DFT results

scalar-relativistic ωB97M-V run on neutral Mg atom interacting with a neutral Te atom in vacuum, lowest electronic state found, head-on collision, vs. center-of-mass energy (remark: not checked against measurements; the basis may hold a barely bound electron too tightly) finished: distance of closest approach at 3000 eV = 0.357 Å
r2SCAN meta-GGA run on BeO [P63mc], slip by 1/3[-12-10] on (10-10), between atomic planes 1.51 Å apart, under 3% compressive strain along the plane's normal, counting the work against that constant stress (remark: not checked against measurements) finished: unstable stacking fault energy γ_usf with relaxation only normal to the slip plane = 3127 mJ/m², fractional slip displacement at the energy maximum, relaxed only along the plane normal = 0.5, ideal shear strength (atoms relaxed only normal to the slip plane) = 38.69 GPa
rev-vdW-DF2 run on bare Mo(110), ordered monolayer of the phosphonic acid C4H11O3P (R-PO(OH)2 → RPO3H* + ½ H2, R = butyl), 3.58 molecules per nm², 1 per cell (remark: not checked against measurements) finished: energy change per molecule on reaction of the gas with the uncoated surface (negative if energy is released) = -2.96 eV, ΔE_rxn per unit area (vs uncoated surface + gas, negative if exothermic) = -10.6 eV/nm², bare-surface work function Φ_0 = 4.86 eV
HSE06 on r2SCAN geometries run on a-In-Ga-O (cation ratio In:Ga = 3:1), O atom (bonded to 3 In and 1 Ga; 2.76 Å from the defect) at an O vacancy (charge 0; the missing O was bonded to 3 In and 1 Ga; nearest metals Ga at 1.6 Å, In at 1.9 Å, In at 2.4 Å, In at 2.5 Å and In at 3.7 Å) (remark: such values missed their lab check; a learned potential made the glass; the sign means little, as η is near 1) finished: ¹⁷O quadrupole coupling C_Q (eQV_zz/h) = 2.83 MHz
LAK on r2SCAN geometries run on Sn-doped 3C-SiC (F-43m) with 3.7% of the C sites substituted (1.8×10²¹ cm⁻³), neutral dopants in a periodic supercell, undoped r2SCAN lattice parameters, without SOC (remark: not checked against measurements) finished: free carriers per dopant in the host bands = 0.00
rev-vdW-DF2 with HSE06 band edges run on aluminium nitride, beryllium atom occupying an aluminum lattice site (BeAl), chemical potentials referenced to the elemental phases (remark: not checked against measurements) finished: midgap formation energy = 1.45 eV, most stable charge state with the Fermi level at midgap = -1 e
transition-state theory on r2SCAN+rVV10 run on bare Cu(111) surface, reaction Ru(dmbd)(CO)3 → Ru(dmbd)(CO)2* + CO* (Ru(dmbd)(CO)3 = tricarbonyl(2,3-dimethylbutadiene)ruthenium) at a full inhibitor layer of acetylacetone (enol) (bound by Hacac → C5H7O2* + ½ H2; 2.7 per nm²), surface cell area 1.48 nm², p = 10 Pa (remark: not checked against measurements; the inhibitors move aside, over an unknown barrier; the product can fall back, so it assumes a further step that takes 1 s; with estimated vibrations) finished: lg(r_net / s⁻¹) per site, competing pathways excluded, T = 150 °C = -18.9, lg(r_net / s⁻¹) per site, competing pathways excluded, T = 250 °C = -18.5, lg(r_net / s⁻¹) per site, competing pathways excluded, T = 350 °C = -18.1
CCSD(T)//ωB97X-D3(BJ) run on ionizing electron–SiH2(OH)2 collision in the gas phase that yields the SiH2(OH) cation, a neutral OH fragment and 2 free electrons (remark: not checked against measurements) finished: thermodynamic threshold (T = 0 K) = 12.91 eV